crystal	symmetry	case	method	remark	formation energy E_f [eV]
tetragonal SnGe₉	I4̄m2	neutral Ge vacancy (site 5 of 5), 30-atom host supercell, Ge-rich regime	GGA-PBEsol	-	1.59
Cr2RhN	P-6m2	neutral N vacancy, 36-atom cell, from the pure elements	LDA	doubtful: it includes the strain energy of another functional's geometry	3.54
rhombohedral AgVF₆	R3̄	neutral F vacancy, 32-atom simulation cell, with respect to the elemental phases	r2SCAN+D3(BJ)-ATM	-	2.94
monoclinic TaOCl₂Br	C2/m	neutral Ta vacancy, 30-atom simulation cell, with respect to the elemental phases	r2SCAN+D3(BJ)	-	11.51
tetragonal Nb₄WCr₃N₄	P4mm	neutral Cr vacancy (site 3 of 3), 48-atom simulation cell, with respect to the elemental phases	r²SCAN	-	2.68
tetragonal La₂Ag₃CuSn₄	P4̄m2	neutral Ag antisite on the Sn site (site 2 of 3), 30-atom simulation cell, with respect to the elemental phases	HSE	doubtful: it includes the strain energy of another functional's geometry	0.30
monoclinic Zr₅C₄N	C2/m	neutral Zr vacancy (site 3 of 3), 30-atom simulation cell, with respect to the elemental phases	HSE	doubtful: it includes the strain energy of another functional's geometry	9.87
CuAu-ordered Ga₂AsSb	-	neutral Ga vacancy, 32-atom simulation cell, with respect to the elemental phases	GGA-PBEsol	-	2.17
monoclinic In₂GaBP₄	Pm	neutral P vacancy (site 1 of 4), 32-atom simulation cell, with respect to the elemental phases	r²SCAN	-	0.77
orthorhombic SnSi₃C₂Ge₂	Fmm2	neutral Ge antisite on the Sn site, 32-atom simulation cell, with respect to the elemental phases	r²SCAN	doubtful: the cells may differ in a second way, such as a distortion that only some of them made, so their differences needn't come from the stated change	-0.28
trigonal W₂Mo₃AlN₆	P3m1	neutral W vacancy (site 2 of 2), 48-atom simulation cell, with respect to the elemental phases	BLYP	doubtful: it includes the strain energy of another functional's geometry	0.75
InGa3Al3N7	R3m	neutral Ga-on-Al antisite (site 3 of 3), 42-atom cell, from the pure elements	GGA-PBEsol	-	1.66
rhombohedral Cd₃InAlO₆	R3m	neutral O vacancy (site 6 of 6), 33-atom simulation cell, with respect to the elemental phases	r²SCAN	-	3.75
trigonal CaMn₂Bi₂	P3̄m1	neutral Bi vacancy, 30-atom simulation cell, with respect to the elemental phases	MACE-MPA-0 (machine-learned potential)	-	2.00
cubic TaRhCuGa	F4̄3m	neutral Cu vacancy, 32-atom simulation cell, with respect to the elemental phases	PET-MAD-S 1.6 (machine-learned potential)	-	0.15
tetragonal La₂CdZnAs₂O₂	P4̄m2	neutral Zn vacancy, 32-atom simulation cell, with respect to the elemental phases	MACE-MPA-0+D3(BJ) (machine-learned potential)	-	1.09
trigonal Hf₃Zr₃CN₅	P3m1	neutral Hf vacancy (site 1 of 3), 36-atom simulation cell, with respect to the elemental phases	GGA-PBEsol	doubtful	3.61
Mg₂MnI₆	-	neutral Mn vacancy in a sheet, 36-atom simulation cell, with respect to the elemental phases	HSE	doubtful: it includes the strain energy of another functional's geometry	5.21
Sr2Zn4Ga3Ge	C222	neutral Ga-on-Zn antisite (site 3 of 3), 30-atom cell, from the pure elements	r2SCAN+D3(BJ)	-	-0.23
trigonal CaPtGe	P31m	neutral Pt vacancy (next to 3 Ca and 6 Ge), 27-atom simulation cell, with respect to the elemental phases	r²SCAN	-	2.39
monoclinic RuRh₄	C2/m	neutral Rh vacancy, 30-atom host supercell, Rh-rich regime	N12	doubtful: it includes the strain energy of another functional's geometry	2.38
tetragonal MnHfAs₂O₈	I4̄m2	neutral As vacancy (site 2 of 2), 36-atom simulation cell, with respect to the elemental phases	HSE	not the ground state; doubtful: it includes the strain energy of another functional's geometry	9.98
tetragonal CuIn₂AsTe₂	I4̄m2	neutral As vacancy, 30-atom simulation cell, with respect to the elemental phases	PET-OMAD-S (machine-learned potential)	-	2.08
cubic Ir₇Cu	Fm3̄m	neutral Ir antisite on the Cu site, 32-atom host supercell, Ir-rich regime	r²SCAN	-	-0.34